Computed values

## Y2Pd2In (space group P4/mbm, No. 127), neutral point defect V_{Y}, Y-rich chemical potentials
r2SCAN results
E_f: 3.26 eV

## YFe4Ge2 (space group P42/mnm, No. 136), neutral point defect V_{Y}, Y-rich chemical potentials
r2SCAN results
E_f: 4.01 eV

## Ba5CrN5 (space group C2/m, No. 12), neutral point defect V_{Ba}, Ba-rich chemical potentials, position 4i, (x, y, z) = (0.34, 0, 0.01)
r2SCAN+rVV10 results
E_f: 2.65 eV

## Sr2Ru7O18 (space group P-1, No. 2), neutral point defect V_{Sr}, Sr-rich chemical potentials
r2SCAN results
E_f: 8.01 eV

## CdAl4As4S (space group R3m), neutral Al vacancy, site 3a at 0 0 0.2, Al-rich
r2SCAN results
E_f: 4.61 eV

## Ca2P2Se6 (space group P21/c), neutral P vacancy, P-rich
r2SCAN results
E_f: 2.52 eV

## GaAlN2 (space group Pmc21, No. 26), neutral point defect V_{N}, Wyckoff 2a, (x, y, z) = (0, 0.17, 0.39), N-rich chemical potentials
r2SCAN results
E_f: 5.21 eV

## Mg2CrRh5B2 (space group P4/mbm, No. 127), neutral point defect V_{Cr}, Cr-rich chemical potentials
r2SCAN results
E_f: 1.73 eV

## Li2Y5In9 (space group P4/nmm), neutral In vacancy, site 2c at 0.25 0.25 0.88, In-rich
r2SCAN results
E_f: 1.25 eV

## U2Co3Si (space group P63/mmc, No. 194), neutral point defect V_{Si}, Si-rich chemical potentials
r2SCAN results
E_f: 3.99 eV

## ScGe2 (space group Cmcm), neutral Sc vacancy, Sc-rich
r2SCAN results
E_f: 3.93 eV

## β-Si3N4 (space group P63/m, No. 176), neutral point defect V_{N}, Wyckoff site 6h, x = 0.33, y = 0.3, z = 0.25, nitrogen-rich growth
r2SCAN results
E_f: 5.81 eV

## huntite (CaMg3(CO3)4), neutral point defect V_{C}, Wyckoff 9e, x = 0.46, y = 0, z = 0.5, carbon-rich growth conditions
r2SCAN results
E_f: 7.15 eV

## SrCaSn2O6 (space group Pmn21, No. 31), neutral point defect V_{O}, Wyckoff 2a, (x, y, z) = (0, 0.28, 0.57), O-rich chemical potentials
r2SCAN results
E_f: 4.71 eV

## Mn7C3 (space group Pnma), neutral C vacancy, site 8d at 0.05 0.03 0.86, C-rich
r2SCAN results
E_f: 0.50 eV

## CaTe3O8 (space group C2/c, No. 15), neutral point defect V_{O}, Wyckoff site 8f, x = 0.1, y = 0.24, z = 0.12, O-rich chemical potential
r2SCAN results
E_f: 2.01 eV